Calculated properties

## amorphous phase of In-Ga-Zn-O with 3:1:2 cation stoichiometry, O atom (bonded to 2 In and 1 Zn; 3.72 Å from the defect) at interstitial H (charge -1; as a hydroxyl; nearest metals In at 2.5 Å, In at 2.6 Å, Zn at 2.6 Å, Zn at 2.7 Å and Zn at 2.7 Å)
r2SCAN meta-GGA results
remark: not checked against measurements; a learned potential made the glass; metals trap two of the electrons, and in HSE06 such forms are almost never as stable as charge +1; includes a lasting rearrangement of the glass; without the cell's charged background, about 0.2 eV higher per unit of positive charge; with the core hole its sign may differ
ΔEB(O 1s, initial state) with respect to the pristine-film O average: -0.35 eV
initial-state chemical shift of the O 1s XPS binding energy from the same atom's defect-free value: 0.16 eV

## a bilayer of BiTeCl (Te-Bi-Cl from the bottom) in AbC BcA stacking, sites lettered from the bottom, anions in capitals
optB86b-vdW results
remark: not checked against measurements; sensitive to the choice of valence shells
E − E(AbC AbC): 6.63 meV per unit cell
d_int (distance between the layers' facing atomic planes): 3.039 angstrom